[PET-OMat-S (machine-learned potential)] ordered Cr2As0.5P0.5 (space group P4/mmm), periodic 1/1 multilayer (remark: not the ground state): bulk modulus = 151 GPa
[r2SCAN] MoPd2 (space group I4/mmm): bulk modulus = 217 GPa
[PET-MAD-S 1.6 (machine-learned potential)] Nb2AgRuIr2Cu2 (space group Pmmm), periodic 1/1 multilayer: bulk modulus = 207 GPa
[PET-OMat-S (machine-learned potential)] ordered CrCoSi0.5Ge0.5 (space group P-6m2), periodic 1/1 multilayer: bulk modulus = 193 GPa
[MACE-MPA-0 (machine-learned potential)] Pb2CdSnSe4 (space group P2/m): bulk modulus = 46 GPa
[SevenNet-0+D3(BJ) (machine-learned potential)] AgGaS2 (space group P-4m2): bulk modulus = 65 GPa; vs observed: AgGaS2 (I-42d): bulk modulus = 66.8 GPa
[Stillinger-Weber (force field)] Cd2SeS (space group P3m1), 2 + 2 superlattice: bulk modulus = 57 GPa
[SevenNet-0 (machine-learned potential)] Ba4CuAuAs2 (space group P4/mmm), periodic 1/1 multilayer: bulk modulus = 29 GPa
[PBEsol] Sr2LiCuP2 (space group Pmm2), periodic 2/2 multilayer: bulk modulus = 57 GPa
[PET-OMat-S (machine-learned potential)] Sr2Fe2Bi2N (space group C2/m) (remark: not the ground state): bulk modulus = 46 GPa
[SevenNet-0 (machine-learned potential)] Co4Pt2Cu3Ni3 (space group Pmm2), periodic 1/1 multilayer: bulk modulus = 190 GPa
[PBEsol] Ca2SnPbAsP (space group P4mm), periodic 1/1 multilayer: bulk modulus = 46 GPa
[PBEsol] TaTiW2 (space group P4/mmm), periodic 1/1 multilayer: bulk modulus = 234 GPa
[SevenNet-0 (machine-learned potential)] Ba2SbSnAs (space group P21/m): bulk modulus = 23 GPa
[SevenNet-l3i5+D3(BJ) (machine-learned potential)] ordered InAl0.5Ga0.5Se3 (space group R3m), periodic 1/1 multilayer: bulk modulus = 34 GPa
[SevenNet-l3i5 (machine-learned potential)] Fe3CoIn4 (space group P4/mmm): bulk modulus = 144 GPa
[HISS] MgZnS2 (space group P3m1), 2 + 2 superlattice: bulk modulus = 70 GPa
[PET-OMAD-S (machine-learned potential)] Cs3RbK2BiAs (space group P3m1), periodic 1/1 multilayer: bulk modulus = 11 GPa
[HSE06] ordered Sn0.5Ge0.5O2 (space group Cmmm), periodic 1/1 multilayer: bulk modulus = 233 GPa
[PBEsol] Co2PtAl3 (space group P4/mmm): bulk modulus = 198 GPa
[PBEsol] HfTiWAl2Ga (space group Cm), 1 + 1 superlattice: bulk modulus = 151 GPa
[PET-MAD-S 1.6 (machine-learned potential)] Hg3S2Se (space group Cc): bulk modulus = 51 GPa
[PBEsol] Zn4Ga2MgAl (space group C2/m), 1 + 1 superlattice: bulk modulus = 71 GPa
[MACE-MPA-0 (machine-learned potential)] ordered Ta0.5Nb0.5Pd3 (space group Pmm2), periodic 1/1 multilayer: bulk modulus = 191 GPa
[PBEsol] rock-salt PbS: bulk modulus = 60 GPa; vs observed: bulk modulus = 59.3 GPa (galena, single crystal, 298 K, from single-crystal elastic constants)
[SevenNet-0 (machine-learned potential)] V3Cr3Sn2 (space group R32), 1 + 1 superlattice: bulk modulus = 160 GPa
[PET-OMat-S (machine-learned potential)] Mn2Co4AlGe (space group P4/nmm), 2 + 2 superlattice: bulk modulus = 212 GPa
[PBEsol] CuBSeS (space group I212121), periodic 1/1 multilayer: bulk modulus = 113 GPa
[MACE-MPA-0 (machine-learned potential)] SrMgCoGa2 (space group P4/mmm): bulk modulus = 55 GPa
[PBEsol] ordered ScAgCuIn0.5Ga0.5 (space group P-4m2), periodic 1/1 multilayer: bulk modulus = 108 GPa
[MACE-MPA-0 (machine-learned potential)] FeNi4 (space group I4/m): bulk modulus = 202 GPa
[LDA] Hf4Fe3Ir (space group P4/mmm): bulk modulus = 205 GPa